First-principles data

N<sub>2</sub>O(a) → N<sub>2</sub>(a) + O(a) on the Co(0001) facet
functional: optB88-vdW//rev-vdW-DF2
remark: the same calculation in rev-vdW-DF2 missed its lab check
forward barrier E<sub>a</sub>,fwd, referenced to the adsorbed reactant: 0.04 eV
apparent activation barrier, referenced to the gas-phase reactant: -0.78 eV

hydrogen adatom layer on the silicon-terminated CoSi<sub>2</sub>(111) surface, supercell area of 1.12 nm²
functional: r2SCAN+rVV10//rev-vdW-DF2
remark: not checked against measurements
ΔE<sub>f</sub> per adsorbate at 0.9 nm^-2 vs. H<sub>2</sub>(g), mean: -0.51 eV
ΔE<sub>f</sub> per adsorbate at 2.7 nm^-2 vs. H<sub>2</sub>(g), mean: -0.56 eV
ΔE<sub>f</sub> per adsorbate at 5.4 nm^-2 vs. H<sub>2</sub>(g), mean: -0.51 eV
ΔE<sub>f</sub> per adsorbate at 10.8 nm^-2 vs. H<sub>2</sub>(g), mean: -0.43 eV
ΔE<sub>f</sub> per adsorbate at 13.5 nm^-2 vs. H<sub>2</sub>(g), mean: -0.40 eV
ΔE<sub>f</sub> per adsorbate at 16.1 nm^-2 vs. H<sub>2</sub>(g), mean: -0.32 eV

rhombohedral aluminium trifluoride, B substituting for F (B<sub>F</sub>)
functional: HSE06 hybrid DFT
remark: this charge state isn't settled
B–F nearest-neighbour bond length for charge +4: 1.38 Å
displacement of B from the lattice site in charge state +4: 2.07 Å
B–F nearest-neighbour bond length for charge +2: 1.35 Å
displacement of B from the lattice site in charge state +2: 1.43 Å
B–F nearest-neighbour bond length for charge +1: 1.37 Å
displacement of B from the lattice site in charge state +1: 0.88 Å

amorphous 4:1:1 indium-gallium-zinc oxide, O atom (neighbours In at 2.11 Å (which has 6 O), In at 2.23 Å (5 O), In at 2.26 Å (6 O), In at 2.48 Å (6 O); 2.39 Å from the defect) at interstitial H (charge 0; as H on metal; nearest metals In at 2.2 Å, In at 2.6 Å, Ga at 2.6 Å, In at 2.7 Å and In at 3.0 Å)
functional: r2SCAN meta-GGA
remark: a learned potential made the glass; the structure isn't a minimum in HSE06; this form is never the stable one in HSE06
s-orbital spin population in the atom's PAW sphere: 0.003 electrons
p spin population ρ<sub>p</sub> inside the atom's PAW sphere: 0.130 electrons

amorphous 10:1:1 indium-gallium-zinc oxide, O atom (bonded to 3 In and 1 Zn at 2.01 to 2.36 Å), quenched sample no. 1, free of defects
functional: r2SCAN with semicore states
remark: such values missed their lab check; a learned potential made the glass
nuclear quadrupole coupling constant C_Q of ¹⁷O: -2.69 MHz

Hacac/Ru(10-11), Hacac: acetylacetone (enol)
functional: RPBE//rev-vdW-DF2
remark: the same calculation in rev-vdW-DF2 missed its lab check
ΔE<sub>ads</sub> (negative for stable adsorption): -0.17 eV
ΔE<sub>f</sub> (vs. CH<sub>4</sub>(g), H<sub>2</sub>O(g), H<sub>2</sub>(g)): 5.95 eV

gas-phase dissociative ionization e⁻ + Zr(NMe2) → Zr + NMe2⁺ + 2 e⁻
functional: CCSD(T)//ωB97X-D3(BJ)
remark: not checked against measurements; a ground state's spin is unsure; an atom's spin-orbit lowering may be too small; the ion is taken intact, though it has a lower isomer
thermodynamic energy threshold E<sub>thr</sub> at 0 K: 12.57 eV

gaseous Zn(SMe)⁻, singlet, anion of: (methanethiolato)zinc
functional: ωB97X-D3(BJ)
Zn–S distance: 2.524 Å